Calculated properties

r2SCAN run on monoclinic Cu2ZrTe3 (C2/m, No. 12), (001) face, film thickness 7.1 Å finished: average distance from each atom to its closest neighbor = 2.571 angstrom, separation of the film's two opposite outermost atomic planes = 5.452 angstrom, smallest interatomic separation = 2.535 angstrom
r2SCAN run on orthorhombic Y3GeTe2 (Immm, No. 71), (100) face, film thickness 4.2 Å finished: average distance from each atom to its closest neighbor = 2.854 angstrom, separation of the film's two opposite outermost atomic planes = 2.908 angstrom, smallest interatomic separation = 2.707 angstrom
PBEsol run on NbRh5, film, in (100) orientation,, approx. thickness 8 Å, Mo instead of the outermost Nb finished: average distance from each atom to its closest neighbor = 2.580 angstrom, vertical height h between the lowest and highest atoms = 5.664 angstrom, separation between a replacement atom and the closest atom in the rest of the thin film = 2.531 angstrom
PBEsol run on tetragonal CeTeCl (P4/nmm, No. 129), (100) face, film thickness 4.4 Å finished: average distance from each atom to its closest neighbor = 2.963 angstrom, separation of the film's two opposite outermost atomic planes = 3.372 angstrom, smallest interatomic separation = 2.907 angstrom
r2SCAN run on tetragonal ordered Ta0.2Nb0.8Mn (P4/mmm, No. 123), (101) face, film thickness 5.9 Å finished: average distance from each atom to its closest neighbor = 2.429 angstrom, separation of the film's two opposite outermost atomic planes = 5.079 angstrom, smallest interatomic separation = 2.323 angstrom
PBEsol run on orthorhombic Co3PdNi (Cmcm, No. 63), (001) face, film thickness 4.0 Å finished: average distance from each atom to its closest neighbor = 2.380 angstrom, separation of the film's two opposite outermost atomic planes = 2.268 angstrom, smallest interatomic separation = 2.326 angstrom
r2SCAN run on tetragonal Y5GeTe4 (I4/m, No. 87), (001) face, film thickness 6.0 Å finished: average distance from each atom to its closest neighbor = 2.946 angstrom, separation of the film's two opposite outermost atomic planes = 3.703 angstrom, smallest interatomic separation = 2.797 angstrom
HSE06 run on orthorhombic MgHg2Te3 (Imm2, No. 44), (010) face, film thickness 13.8 Å finished: average distance from each atom to its closest neighbor = 2.788 angstrom, separation of the film's two opposite outermost atomic planes = 11.88 angstrom, smallest interatomic separation = 2.769 angstrom
r2SCAN run on tetragonal Sc4SiSe3 (I4/mmm, No. 139), (100) face, film thickness 5.4 Å finished: average distance from each atom to its closest neighbor = 2.679 angstrom, separation of the film's two opposite outermost atomic planes = 3.125 angstrom, smallest interatomic separation = 2.619 angstrom
r2SCAN run on tetragonal ScAg4 (I4/m, No. 87), (110) face, film thickness 9.2 Å finished: average distance from each atom to its closest neighbor = 2.878 angstrom, separation of the film's two opposite outermost atomic planes = 8.303 angstrom, smallest interatomic separation = 2.861 angstrom
PBEsol run on CuSnSbSe3 (P21/m), (110) surface, 10.7 Å film finished: average distance from each atom to its closest neighbor = 2.545 angstrom, separation of the film's two opposite outermost atomic planes = 9.592 angstrom, smallest interatomic separation = 2.347 angstrom
r2SCAN run on trigonal TiRhZn (P-3m1, No. 164), (11-20) face, film thickness 6.5 Å finished: average distance from each atom to its closest neighbor = 2.523 angstrom, separation of the film's two opposite outermost atomic planes = 4.592 angstrom, smallest interatomic separation = 2.398 angstrom
r2SCAN run on half-Heusler ScNiBi (F-43m, No. 216), (110) face, film thickness 8.7 Å finished: average distance from each atom to its closest neighbor = 2.565 angstrom, separation of the film's two opposite outermost atomic planes = 7.034 angstrom, smallest interatomic separation = 2.415 angstrom
r2SCAN run on tetragonal BaPt2Zn2 (I4/mmm, No. 139), (100) face, film thickness 6.5 Å finished: average distance from each atom to its closest neighbor = 2.687 angstrom, separation of the film's two opposite outermost atomic planes = 4.249 angstrom, smallest interatomic separation = 2.516 angstrom
r2SCAN run on orthorhombic Mg3LaY2Ir3 (Amm2, No. 38), (010) face, film thickness 12.5 Å finished: average distance from each atom to its closest neighbor = 2.757 angstrom, separation of the film's two opposite outermost atomic planes = 11.20 angstrom, smallest interatomic separation = 2.659 angstrom
r2SCAN run on BaHgAsF (P4/nmm), (100) surface, 8.9 Å film finished: average distance from each atom to its closest neighbor = 2.616 angstrom, separation of the film's two opposite outermost atomic planes = 7.040 angstrom, smallest interatomic separation = 2.547 angstrom
HSE06+D3 run on alpha-zirconium(II) iodide, atomically thin sheet, 4L finished: average distance from each atom to its closest neighbor = 2.914 angstrom, vertical height h between the lowest and highest atoms = 27.06 angstrom, mean interlayer distance = 7.564 angstrom
PBEsol run on ScPd2Sn, film, in (10-10) orientation,, around 12 Å in thickness, indices relative to the ordered structure's axes, outermost Pd exchanged for Ni finished: average distance from each atom to its closest neighbor = 2.549 angstrom, vertical height h between the lowest and highest atoms = 9.478 angstrom, separation between a replacement atom and the closest atom in the rest of the thin film = 2.470 angstrom
HSE06 run on tetragonal CsAgCl2 (P4/nmm, No. 129), (100) face, film thickness 12.4 Å finished: average distance from each atom to its closest neighbor = 2.814 angstrom, separation of the film's two opposite outermost atomic planes = 10.57 angstrom, smallest interatomic separation = 2.502 angstrom
PBEsol run on Pd4AgSn, film, in (100) orientation,, around 8 Å in thickness, indices relative to the ordered structure's axes, outermost Pd exchanged for Ni finished: average distance from each atom to its closest neighbor = 2.530 angstrom, vertical height h between the lowest and highest atoms = 6.353 angstrom, separation between a replacement atom and the closest atom in the rest of the thin film = 2.475 angstrom
r2SCAN run on monoclinic ordered InAs0.4Sb0.6 (Cm, No. 8), (010) face, film thickness 6.7 Å finished: average distance from each atom to its closest neighbor = 2.698 angstrom, separation of the film's two opposite outermost atomic planes = 5.182 angstrom, smallest interatomic separation = 2.617 angstrom
r2SCAN run on monoclinic Y3Cu4Zn2 (C2/m, No. 12), (110) face, film thickness 7.8 Å finished: average distance from each atom to its closest neighbor = 2.590 angstrom, separation of the film's two opposite outermost atomic planes = 6.401 angstrom, smallest interatomic separation = 2.369 angstrom
r2SCAN run on tetragonal WRh8 (I4/mmm, No. 139), (100) face, film thickness 8.1 Å finished: average distance from each atom to its closest neighbor = 2.588 angstrom, separation of the film's two opposite outermost atomic planes = 6.575 angstrom, smallest interatomic separation = 2.544 angstrom
r2SCAN run on monoclinic Ba2Ir2BGe2 (C2/m, No. 12), (010) face, film thickness 6.4 Å finished: average distance from each atom to its closest neighbor = 2.402 angstrom, separation of the film's two opposite outermost atomic planes = 4.586 angstrom, smallest interatomic separation = 1.920 angstrom
HSE06+D3 run on rhombohedral HfZrSnS6 (R3, No. 146), atomically thin sheet, 2L finished: average distance from each atom to its closest neighbor = 2.548 angstrom, vertical height h between the lowest and highest atoms = 9.024 angstrom, mean interlayer distance = 6.128 angstrom
r2SCAN run on tetragonal Sc2RuSn (P4/mmm, No. 123), (110) face, film thickness 9.1 Å finished: average distance from each atom to its closest neighbor = 2.798 angstrom, separation of the film's two opposite outermost atomic planes = 7.260 angstrom, smallest interatomic separation = 2.584 angstrom
PBEsol run on WPd3, film, in (100) orientation,, approximately 9 Å in thickness, {0001}-oriented in the parent hexagonal frame, nickel in place of the outermost palladium finished: average distance from each atom to its closest neighbor = 2.495 angstrom, vertical height h between the lowest and highest atoms = 6.466 angstrom, separation between a replacement atom and the closest atom in the rest of the thin film = 2.396 angstrom
r2SCAN run on tetragonal La2Sc2Ge2N (I4/mmm, No. 139), (100) face, film thickness 8.7 Å finished: average distance from each atom to its closest neighbor = 2.508 angstrom, separation of the film's two opposite outermost atomic planes = 6.852 angstrom, smallest interatomic separation = 2.153 angstrom
PBEsol run on tetragonal RuRhCo (I4mm, No. 107), (110) face, film thickness 9.3 Å (remark: doubtful) finished: average distance from each atom to its closest neighbor = 2.464 angstrom, separation of the film's two opposite outermost atomic planes = 7.387 angstrom, smallest interatomic separation = 2.406 angstrom
r2SCAN run on Pd6Ge2Sb (P-62m), (10-10) surface, 12.3 Å film finished: average distance from each atom to its closest neighbor = 2.519 angstrom, separation of the film's two opposite outermost atomic planes = 10.34 angstrom, smallest interatomic separation = 2.430 angstrom
r2SCAN run on hexagonal V4GaGeC2 (P-6m2, No. 187), (11-20) face, film thickness 4.4 Å finished: average distance from each atom to its closest neighbor = 2.086 angstrom, separation of the film's two opposite outermost atomic planes = 2.950 angstrom, smallest interatomic separation = 1.919 angstrom
r2SCAN run on orthorhombic HfPd6Zn5 (Cmmm, No. 65), (010) face, film thickness 12.0 Å finished: average distance from each atom to its closest neighbor = 2.646 angstrom, separation of the film's two opposite outermost atomic planes = 10.39 angstrom, smallest interatomic separation = 2.616 angstrom